First-principles data

GGA-PBEsol gives the (110) surface of fluorite-type SrCl2 (Fm-3m) (12.2 Å film) an ionization potential of 6.12 eV.